1. bare m-HfO2(-111) surface, surface Hf atom (bonded to 6 O, and to Cl of the adsorbate; 1.3 Å below the adsorbate-free surface's top heavy atom; one of 4 alike) beside reacted GeCl4 (split into Cl3Ge (on Hf and O) and Cl (on Hf)), coverage 0.76 per nm²: HSE06 ΔSCF on r2SCAN+rVV10 geometries (remark: its lab check passed, but had no case like this; its calibration, in a metal, may not carry over; other products may be lower; less sure for a transition metal in a compound) binding energy Eb of the hafnium 4f7/2 level with respect to the vacuum level of the surface without adsorbates (calibrated to one measured line) 21.66 eV